DFT results

Compound	Symmetry	System	Method	Remark	E_f [eV]
ordered Sr0.25Ca0.75Ag	Pmm2	neutral vacant Sr site (Va(Sr)), pure-element reservoirs, 32-atom supercell	PET-OMAD-S (machine-learned potential)	-	2.0
AgSn5	Fmmm	neutral Ag antisite on the Sn site (Ag(Sn)) (site 2 of 3), supercell size: 24 atoms, chemical potential limit: Sn-rich	HSE06	doubtful: it includes the strain energy of another functional's geometry	-0.9
La3Pt8Zn	Cm	neutral vacant La site (Va(La)) (next to 1 La, 12 Pt and 3 Zn), pure-element reservoirs, 36-atom supercell	r2SCAN	-	2.2
Sr2CeIrO6	P21/c	neutral Sr-on-Ir antisite, 40-atom cell, from the pure elements	PBEsol	doubtful	-2.4
ZnGa3Al12	P4/mmm	neutral Al vacancy (site 2 of 5), 32-atom cell, from the pure elements	HSE06	doubtful: it includes the strain energy of another functional's geometry	0.0
Mg4Zn3O7	R3	neutral vacant Zn site (Va(Zn)), pure-element reservoirs, 28-atom supercell	optB88-vdW	doubtful: it includes the strain energy of another functional's geometry	5.1
In3Ga5Sb8	P3m1	neutral Sb vacancy (site 8 of 8), 48-atom cell, from the pure elements	PET-OMat-S (machine-learned potential)	-	1.7
Pb6SSe3Te2	C2/m	neutral Se antisite on the Pb site (Se(Pb)) (site 2 of 2), pure-element reservoirs, 36-atom supercell	r2SCAN	doubtful	1.8